{"compound": "InGaAs2 (indium gallium arsenide)", "system": "PKA on the As sublattice, CuAu-ordered ZB, first shell 2 Ga and 2 In, 144 atoms per supercell, 0 K, recoil direction roughly 3° from [111], 70° off the closest bond, b = 2.2 Å from the As atom 3.3 Å downstream, single run, E_R = 9.95 eV", "method": "RPBE on r2SCAN geometries", "remark": "not checked against measurements", "stored energy of the relaxed damage [eV]": 4.60}
{"compound": "AlF3", "system": "recoiling F atom, α-AlF3 structure, bonded to 2 Al, 176-atom cell at 0 K, kicked along [-0.58 -0.37 0.94 1], 82° from pointing at a bonded neighbour, on a line that passes 0.9 Å from the F atom 2.8 Å ahead, one trajectory after a recoil of 18.8 eV", "method": "r2SCAN meta-GGA", "remark": "not checked against measurements", "stored energy of the relaxed damage [eV]": 5.33}
{"compound": "GaN (gallium nitride)", "space_group": "No. 186", "system": "PKA on the Ga sublattice, wurtzite phase, 51.4 eV PKA bonded to 4 N, 192 atoms, T = 0 K, launched ~3° off [10-10] and 59° off the vector to a bonded neighbor, aimed to miss the N atom 3.7 Å ahead by 0.6 Å, one MD run", "method": "PBEsol on r2SCAN geometries", "remark": "not checked against measurements", "stored energy of the relaxed damage [eV]": 15.26}
{"compound": "GaSb (gallium antimonide)", "space_group": "No. 216", "system": "PKA on the Sb sublattice, PKA bonded to 4 Ga, 144-atom supercell, T = 0 K, recoil about 3° off [100] and 52° from the direction to a bonded neighbor, impact parameter 2.0 Å with the Ga atom 4.7 Å ahead", "method": "r2SCAN molecular dynamics", "remark": "not checked against measurements; the atoms were still rearranging at a trajectory's end", "stored defect energy after relaxation (13.1 eV PKA) [eV]": 1.41}
{"compound": "GaP (gallium phosphide)", "space_group": "No. 216", "system": "PKA on the Ga sublattice, 35.7 eV PKA bonded to 4 P, 144-atom supercell, 0 K, recoil along [1 1 0.17], 28° from the direction to a bonded neighbor, impact parameter 0.5 Å relative to the Ga atom 3.8 Å ahead, single trajectory", "method": "PBEsol on r2SCAN geometries", "remark": "not checked against measurements; the atoms were still rearranging at a trajectory's end", "stored energy of the relaxed damage [eV]": 6.77}
{"compound": "MgO (magnesium oxide)", "space_group": "No. 225", "system": "PKA on the O sublattice, PKA bonded to 6 Mg, 184-atom supercell, T = 0 K, recoil about 3° off [211] and 33° from the direction to a bonded neighbor, impact parameter 1.1 Å with the Mg atom 1.8 Å ahead", "method": "r2SCAN molecular dynamics", "remark": "not checked against measurements", "stored defect energy after relaxation (42.8 eV PKA) [eV]": 10.10}
{"compound": "SiC", "space_group": "No. 186", "system": "PKA on the C sublattice, 4H structure, one of the nonequivalent lattice sites, 4-fold coordinated by Si, 192-atom simulation cell, T = 0 K, initial velocity along [0.01 0.04 -0.05 1] at 69° to a nearest-neighbor direction, aimed 0.1 Å wide of the Si atom 3.1 Å ahead", "method": "r2SCAN molecular dynamics", "remark": "not checked against measurements", "stored defect energy after relaxation (67.5 eV PKA) [eV]": 5.96, "stored defect energy after relaxation (74 eV PKA) [eV]": 5.96, "stored defect energy after relaxation (81 eV PKA) [eV]": 17.83, "stored defect energy after relaxation (88.7 eV PKA) [eV]": 19.29}
{"compound": "HfO2 (hafnium oxide)", "system": "PKA on the Hf sublattice, m-phase baddeleyite, axes a < b < c, monoclinic angle 99°, bound to 7 O, 192-atom cell, 0 K, struck atom sent about 3° off [010], 38° away from pointing at a bonded neighbour, impact parameter 1.3 Å relative to the O atom 1.6 Å in front, one simulation at a recoil energy of 42.8 eV", "method": "PBEsol on r2SCAN geometries", "remark": "not checked against measurements", "stored energy of the relaxed damage [eV]": 12.10}
{"compound": "WSe2", "system": "recoiling Se atom, 2H polytype, bonded to 3 W, 150-atom cell at 0 K, at r2SCAN+rVV10's lattice, kicked about 3° off [10-10], 65° from pointing at a bonded neighbour, on a line that passes 1.5 Å from the W atom 3.9 Å ahead", "method": "r2SCAN molecular dynamics", "remark": "not checked against measurements", "stored defect energy after relaxation (51.4 eV PKA) [eV]": 7.64}
{"compound": "WS2 (tungsten sulfide)", "system": "PKA on the S sublattice, 2H stacking, CN = 3 (W), 150-atom cell, 0 K, cell parameters from r2SCAN+rVV10, launched in the [-1 0.04 0.96 0.42] direction, 4° off the nearest bond, miss distance 0.2 Å from the W atom 2.4 Å in front", "method": "r2SCAN molecular dynamics", "remark": "not checked against measurements", "stored defect energy after relaxation (17.2 eV PKA) [eV]": 6.59}
{"compound": "InP", "space_group": "F-43m", "system": "recoiling P atom, bonded to 4 In, 144-atom cell at 0 K, kicked along [-0.2 -1 -0.57], 29° from pointing at a bonded neighbour, on a line that passes 1.2 Å from the In atom 2.2 Å ahead, one trajectory after a recoil of 14.3 eV", "method": "RPBE on r2SCAN geometries", "remark": "not checked against measurements", "stored energy of the relaxed damage [eV]": 4.62}
{"compound": "AlAs", "space_group": "F-43m", "system": "recoiling Al atom, bonded to 4 As, 144-atom cell at 0 K, kicked along [-1 1 0.2], 43° from pointing at a bonded neighbour, on a line that passes 0.6 Å from the Al atom 4.0 Å ahead", "method": "r2SCAN molecular dynamics", "remark": "not checked against measurements", "stored defect energy after relaxation (10.9 eV PKA) [eV]": 5.43, "stored defect energy after relaxation (11.9 eV PKA) [eV]": 5.43}